an adlayer of PtCp on Si-terminated PtSi(011) (axes b < a < c), 1.58 nm² cell | r²SCAN+rVV10//rev-vdW-DF2 (remark: not checked against measurements; the surface itself rearranges) | mean formation energy per adsorbate at 3.8 per nm², against Pt(s), CH4(g) and H2(g): 5.89 eV | mean formation energy per adsorbate at 4.4 per nm², against Pt(s), CH4(g) and H2(g): 6.03 eV
C(0001) (graphite), one impact of a neutral 14 eV Ar atom, 45° off-normal incidence, aimed along a line 1.90 Å from one top-layer C atom and 1.47 Å from another, substrate temperature 0 K, at the instant of maximum force on the projectile | RPBE on r²SCAN geometries (remark: not checked against measurements; one trajectory, not a mean) | potential energy referenced to the undisturbed surface and a distant projectile: 5.51 eV
amorphous Ga-Zn oxide (Ga:Zn = 1:5), O atom (neighbours Zn at 1.91 Å (which has 3 O), Zn at 1.98 Å (4 O), Zn at 1.99 Å (4 O), Zn at 2.05 Å (4 O); 2.8 Å from the defect) at an O vacancy (charge +1; the missing O was bonded to 1 Ga and 2 Zn; nearest metals Ga at 1.7 Å, Zn at 1.9 Å, Zn at 2.0 Å, Ga at 3.1 Å and Zn at 3.2 Å) | HSE06 on r²SCAN geometries (remark: not checked against measurements; a learned potential made the glass; this form is never the stable one in HSE06) | ¹⁷O isotropic hyperfine coupling constant: -31.7 MHz | smallest-magnitude principal component of the oxygen-17 hyperfine interaction: -20.8 MHz | intermediate-magnitude ¹⁷O A-tensor principal component: -21.0 MHz | principal ¹⁷O hyperfine coupling constant of largest magnitude: -53.2 MHz
atomic Ru adlayer on Al-terminated RuAl(100), surface cell area 1.07 nm² | optB88-vdW//rev-vdW-DF2 (remark: not checked against measurements; lies above a mixture of thinner and denser layers in rev-vdW-DF2) | mean formation energy per adsorbate at 3.7 per nm², against Ru(s): 1.15 eV | mean formation energy per adsorbate at 5.6 per nm², against Ru(s): 1.07 eV | mean formation energy per adsorbate at 7.4 per nm², against Ru(s): 1.00 eV | mean formation energy per adsorbate at 9.3 per nm², against Ru(s): 0.91 eV | mean formation energy per adsorbate at 14.9 per nm², against Ru(s): 0.66 eV | mean formation energy per adsorbate at 18.6 per nm², against Ru(s): 0.56 eV